r2SCAN run on ordered Sn0.25Si0.25Ge0.5 (P-4m2, tetragonal), neutral Sn-on-Ge antisite defect (Sn_Ge), 32-site supercell finished: mean outward shift of the defect site's first shell of neighbours = 0.131 Å, largest shift of a host atom = 0.135 Å
r2SCAN+SOC run on (1 1 1) NaTh3 surface (Pm-3m, cubic), 8.6 Å thin film finished: surface energy = 0.94 J/m2
PBE run on Si5GeN8 (Pm), neutral Si vacancy (site 1 of 5), 28-atom cell, from the pure elements (remark: doubtful: it includes the strain energy of another functional's geometry) finished: formation energy = 11.27 eV
PBE run on PbSSe2Sn2 (P-3m1, trigonal) finished: formation energy = -0.53 eV/atom
r2SCAN+D3(BJ) run on 2H-tungsten disulfide, 2D sheet, number of layers: 3 finished: cleavage energy = 0.49 J/m2
PW91 run on (0 1 0) Ge3Si2Sn surface (Imm2, orthorhombic), film thickness: 18.2 Å, termination: H finished: electron affinity = 3.67 eV
r2SCAN run on Au2CuSn3 (P-3m1), (10-10) surface, 3.7 Å film finished: work function = 4.50 eV
SevenNet-l3i5 (machine-learned potential) run on alpha-calcium fluoride, O substituting for F (O_F), substituted fraction x = 1/32 finished: substitution energy = 4.00 eV
PBE+D3 run on KNaAu4 (P63mc) finished: density of states within about 0.4 eV of the Fermi level = 0.240 states/eV per atom
HSE06@PBE run on B1 lithium chloride, neutral interstitial H atom (H_i), 32-site supercell finished: computed gap between filled and empty levels = 3.087 eV, net spin moment of the cell = 1 μB, largest spin moment on one atom = 0.217 μB
MACE-MPA-0 (machine-learned potential) run on ZnSiN2 (zinc silicon nitride) (P3m1, trigonal) finished: lowest optical phonon at the zone centre (negative if imaginary) = 162.0 cm⁻¹
r2SCAN run on MgO (magnesium oxide) (Fm-3m, cubic), F substituting for O (F_O), 6.25% F doping finished: lattice constant a = 4.242 Å, mean distance from the doped site to its 6 nearest neighbours = 2.211 Å, change in volume per atom = 3.442 %
PBEsol run on CoNi2Si6 (Immm, orthorhombic) finished: lattice constant a = 3.777 Å, lattice constant b = 5.348 Å, lattice constant c = 11.31 Å, density = 5.011 g/cm³, mean distance to the nearest neighbour = 2.301 Å, mean distance from Ni to its 8 nearest neighbours = 2.320 Å
PBE+D2 run on SnSb2Te4 (R-3m) (remark: doubtful: the gap is so narrow that the bands may be crossed or inverted) finished: computed band gap = 0.08 eV
LDA run on (0 1 0) AlIn2P2Sb surface (Imm2, orthorhombic), 4.3 Å thin film finished: surface energy = 0.62 J/m2
PET-OMAD-S (machine-learned potential) run on Si4TaTi3 (Pmmm, orthorhombic), neutral Ti-site vacancy (V_Ti) (site 1 of 3), vs. pure elements, 32 atoms/cell finished: formation energy = 2.08 eV